Computed values

r²SCAN predicts that marcasite-type FeP2 (Pnnm) (at 600 K) has a median phonon MFP for thermal transport of 27 nm, a median speed of heat-carrying phonons of 3.8 km/s and a median lifetime of the phonons responsible for heat conduction of 7.3 ps.
r²SCAN+U predicts that AsMgNi$_2$O$_6$ (P1) (at T = 600 K) has a median phonon MFP for thermal transport of 24 nm, a median speed of heat-carrying phonons of 4.1 km/s and a median lifetime of the phonons responsible for heat conduction of 5.0 ps.